Calculated properties

compound  symmetry  functional  result
CrIrF₆  R-3, no. 148  HSE06 hybrid DFT  calculated lowest direct bandgap 3.56 eV; calculated fundamental gap including spin–orbit effects 3.25 eV
CaAgF6  P-1  r2SCAN meta-GGA  m_h* along [01−1] 0.60 mₑ; effective hole mass 13° away from the [1−1−1] direction 14 mₑ; effective hole mass 21° away from the [110] direction 33 mₑ
Ba3Cu4P4  P-3m1  r2SCAN meta-GGA  mean imaginary part of the interband dielectric function from 800 to 2500 nm 11
TlMg₂In₂Cl₇  C2/m, no. 12  r2SCAN+rVV10  occupation n_3p per Cl atom 5.6; centroid of the occupied Cl 3p PDOS (E_VBM = 0) -2.55 eV
Ti6AlBi  Amm2  r2SCAN meta-GGA  magnitude of the Bi quadrupole coupling constant 99.8 MHz; highest zero-field quadrupole resonance frequency of the Bi nuclei 16.4 MHz
Cs₂CoF₆  Fm-3m, no. 225  r2SCAN+U  magnitude of the Co quadrupole coupling constant 147 MHz; highest zero-field quadrupole resonance frequency of the Co nuclei 31.6 MHz; V_zz at the F nucleus 17.9 ×10²¹ V/m²; EFG asymmetry (F) 0.15
Y2V2O7  Fd-3m  r2SCAN+U  band gap pressure coefficient -1.3 meV/GPa; calculated dE_g/d ln V 0.27 eV; calculated direct band gap deformation potential ∂E_g,dir/∂ln V -0.20 eV; logarithmic derivative of the magnetic moment with respect to volume 0.49; K 211 GPa
Rb₃TeO₃F₃  R3, no. 146  r2SCAN meta-GGA  occupation n_4p per Rb atom 6.0; centroid of the occupied Rb 4p PDOS (E_VBM = 0) -8.76 eV; occupation n_5s per Te atom 0.7; centroid of the occupied Te 5s PDOS (E_VBM = 0) -8.82 eV; occupation n_5p per Te atom 1.2; centroid of the occupied Te 5p PDOS (E_VBM = 0) -4.52 eV
Ta3W2Rh  P4/mmm  r2SCAN meta-GGA  imaginary dielectric function ε_2 (interband only) at 0.5 eV 65; imaginary dielectric function ε_2 (interband only) at 0.75 eV 62; imaginary dielectric function ε_2 (interband only) at 1 eV 55; imaginary dielectric function ε_2 (interband only) at 1.25 eV 44; imaginary dielectric function ε_2 (interband only) at 1.5 eV 37; imaginary dielectric function ε_2 (interband only) at 2 eV 33
RaMn₂Sb₂  I4/mmm, no. 139  HSE06 hybrid DFT  calculated bandgap 0.91 eV
Cs3K2TlBr6  C2/m  r2SCAN+rVV10  formation enthalpy -1.81 eV per atom
NbVPt6  P4/mmm  r2SCAN meta-GGA  mean Bader charge on niobium atoms 1.73 e; mean Bader charge on vanadium atoms 1.37 e; mean Bader charge on platinum atoms -0.52 e
LaAu₃Bi  Cmcm, no. 63  r2SCAN meta-GGA  imaginary dielectric function ε_2 (interband only) at 3 eV 9.6; imaginary dielectric function ε_2 (interband only) at 5 eV 6.9
Ce₄GePo₃  I4/mmm, no. 139  r2SCAN+rVV10  saturation magnetic polarisation J_s 0.20 T; spin polarisation P(E_F) 47 %
Ag₄P₂S₇  C2/c, no. 15  r2SCAN meta-GGA  conduction-band density-of-states effective mass 1.4 mₑ; effective DOS N_c (T = 300 K) 4.3e+19 cm^-3; gap to the next-higher conduction band 0.12 eV; hole effective mass 1.7 mₑ; hole density-of-states effective mass 3.0 mₑ; N_V (300 K) 1.3e+20 cm^-3
Ti₅NbGa₄  P4/mmm, no. 123  r2SCAN meta-GGA  real part ε_1 of the complex permittivity for 633 nm light -2.0; imaginary permittivity ε″ at 633 nm 24